Computed values

## CaPS3 in R-3, sheet, 3 layers
r²SCAN+D4 results
electron effective mass: 0.63 m₀

## TlO4Br(001) slab in Pnma, #62, 3.8 Å film
sX-LDA results
IP: 8.70 eV

## AgInSe2 in R-3m, #166, Tl_{In} center, 1 in 7
r²SCAN results
calculated electronic gap between occupied and empty levels: 0.000 eV

## TaMo7(10-10) slab in R-3m, #166, 5.1 Å film
GGA-PBEsol results
near-Fermi-level density of states (DOS, window half-width ≈ 0.2 eV): 1.113 states/eV per atom

## TaCu2Al(110) slab in P4/mmm, #123, 4.0 Å film
HSE results
calculated band gap Eg: 0.00 eV

## Gd2Si2O7 in C2/m, neutral Gd vacancy, 33-atom cell
r²SCAN results
remark: doubtful: the cell isn't fully relaxed
net magnetic moment of the simulation cell (spin only): 36 Bohr magnetons
largest local magnetic moment (spin contribution): 6.911 Bohr magnetons

## ScCuIn(11-20) slab in P63/mmc, #194, 6.7 Å film
BEEF-vdW results
remark: doubtful
near-Fermi-level density of states (DOS, window half-width ≈ 0.2 eV): 0.963 states/eV per atom

## Hf3Ti4C2N5 in R3m, #160, O_{N} center (site 2 of 5), 6.67% O
r²SCAN results
a-axis lattice constant: 3.124 Å
unit-cell parameter c: 53.14 Å
average distance from the impurity site to the 6 nearest atoms: 2.283 Å
ΔV_atom/V_atom: 0.288 %